According to PET-OMat-S (machine-learned potential), Cs2SnPbI6 (Pmn21) has a vt (polycrystal) of 0.972 km s⁻¹ and a Debye temperature from elastic constants of 88.93 K.
At the Stillinger-Weber (force field) level, Zn₂CdHgSe₄ (P4̄2m) shows a vt (polycrystal) of 2.026 km s⁻¹ and a Debye temperature from elastic constants of 230.1 K.
At the SevenNet-l3i5 (machine-learned potential) level, Cd₆TeS₃Se₂ (Cm) shows a vt (polycrystal) of 1.657 km s⁻¹ and a Debye temperature from elastic constants of 181.0 K.
According to DFT-r2SCAN, Cd₂SeS (P4̄m2) has a vt (polycrystal) of 1.771 km s⁻¹ and a Debye temperature from elastic constants of 197.8 K.
According to PET-OMat-S (machine-learned potential), VSn₂MoO₈ (Imm2) has a vt (polycrystal) of 3.710 km s⁻¹ and a Debye temperature from elastic constants of 542.1 K.
According to PET-OMAD-S (machine-learned potential), Al4PAs3 (Pmm2) has a vt (polycrystal) of 3.310 km s⁻¹ and a Debye temperature from elastic constants of 390.3 K.
According to SevenNet-l3i5 (machine-learned potential), YAl₃F₁₂ (Im3̄m) has a vt (polycrystal) of 4.009 km s⁻¹ and a Debye temperature from elastic constants of 550.1 K.
At the rigid-ion Morse (force field) level, Zn₂SnGeO₆ (R3) shows a vt (polycrystal) of 3.294 km s⁻¹ and a Debye temperature from elastic constants of 501.7 K.
According to MACE-MPA-0 (machine-learned potential), Ta₂V₂C₃N (Fmm2) has a vt (polycrystal) of 3.185 km s⁻¹ and a Debye temperature from elastic constants of 488.5 K.
At the PET-OMat-S+D3(BJ) (machine-learned potential) level, Cd₂AsP₃ (C2) shows a vt (polycrystal) of 2.130 km s⁻¹ and a Debye temperature from elastic constants of 250.3 K.
At the DFT-PBEsol level, AlIn3N4 (P-43m) shows a vt (polycrystal) of 3.203 km s⁻¹ and a Debye temperature from elastic constants of 441.9 K.
At the SevenNet-0 (machine-learned potential) level, PbSiGe₆ (Amm2) shows a vt (polycrystal) of 1.432 km s⁻¹ and a Debye temperature from elastic constants of 163.1 K.
At the SevenNet-l3i5 (machine-learned potential) level, Hf₈AlGa₃ (P422) shows a vt (polycrystal) of 1.831 km s⁻¹ and a Debye temperature from elastic constants of 226.2 K.
At the PET-OMAD-S (machine-learned potential) level, Si₄Ge₃C (P4̄3m) shows a vt (polycrystal) of 3.527 km s⁻¹ and a Debye temperature from elastic constants of 447.6 K.
At the PET-OMat-S+D3(BJ) (machine-learned potential) level, Cd₃Hg₃Be₂Zn₄S₁₂ (Cm) shows a vt (polycrystal) of 2.079 km s⁻¹ and a Debye temperature from elastic constants of 251.2 K.
At the PBE+D4 level, Cd₄SeS₃ (P4̄3m) shows a vt (polycrystal) of 1.739 km s⁻¹ and a Debye temperature from elastic constants of 196.2 K.
According to DFT-PBEsol, Al2AsSb (Pmm2) has a vt (polycrystal) of 2.881 km s⁻¹ and a Debye temperature from elastic constants of 322.4 K.
At the SevenNet-l3i5 (machine-learned potential) level, Na₄SiGeS₅O (Cm) shows a vt (polycrystal) of 2.195 km s⁻¹ and a Debye temperature from elastic constants of 256.2 K.
At the SevenNet-0+D3(BJ) (machine-learned potential) level, In₄Te₃S₃ (P1) shows a vt (polycrystal) of 1.159 km s⁻¹ and a Debye temperature from elastic constants of 125.8 K.
According to MACE-MPA-0+D3(BJ) (machine-learned potential), SnGe₂S₄O₂ (P1) has a vt (polycrystal) of 2.005 km s⁻¹ and a Debye temperature from elastic constants of 240.5 K.
According to MACE-MPA-0 (machine-learned potential), Zn₁₂SeSTe₁₀ (P1) has a vt (polycrystal) of 2.000 km s⁻¹ and a Debye temperature from elastic constants of 218.2 K.
At the Stillinger-Weber (force field) level, Zn₆Te₂SSe₃ (C2) shows a vt (polycrystal) of 2.511 km s⁻¹ and a Debye temperature from elastic constants of 289.0 K.
According to SevenNet-l3i5 (machine-learned potential), AlGaI6O18 (P3) has a vt (polycrystal) of 1.823 km s⁻¹ and a Debye temperature from elastic constants of 243.8 K.
According to SevenNet-0+D3(BJ) (machine-learned potential), KRbNiO₂ (Cmcm) has a vt (polycrystal) of 2.008 km s⁻¹ and a Debye temperature from elastic constants of 241.5 K.
According to PBEsol+D3(BJ), B12AsP (R3m) has a vt (polycrystal) of 7.588 km s⁻¹ and a Debye temperature from elastic constants of 1204 K.
At the PET-OMat-S (machine-learned potential) level, MgHg3Ge2Se8 (C2) shows a vt (polycrystal) of 1.599 km s⁻¹ and a Debye temperature from elastic constants of 174.4 K.
At the DFT-PBEsol level, MgCdZn₃Se₅ (Imm2) shows a vt (polycrystal) of 2.079 km s⁻¹ and a Debye temperature from elastic constants of 240.1 K.
At the MACE-MPA-0+D3(BJ) (machine-learned potential) level, Li₆AsPO₈ (Pm) shows a vt (polycrystal) of 3.823 km s⁻¹ and a Debye temperature from elastic constants of 585.2 K.
At the PET-OMat-S (machine-learned potential) level, Cd₂Sn₂AsP₃ (C2) shows a vt (polycrystal) of 2.412 km s⁻¹ and a Debye temperature from elastic constants of 266.4 K.
According to r²SCAN+D3(BJ), AlGa₂N₃ (Cmc2₁) has a vt (polycrystal) of 4.778 km s⁻¹ and a Debye temperature from elastic constants of 711.7 K.
At the PET-OMat-S+D3(BJ) (machine-learned potential) level, KRbMn₂F₆ (Fm3̄m) (remark: not the ground state) shows a vt (polycrystal) of 2.833 km s⁻¹ and a Debye temperature from elastic constants of 377.8 K.
At the SevenNet-0 (machine-learned potential) level, Li3Ga2AlSO5 (P1) shows a vt (polycrystal) of 3.182 km s⁻¹ and a Debye temperature from elastic constants of 490.8 K.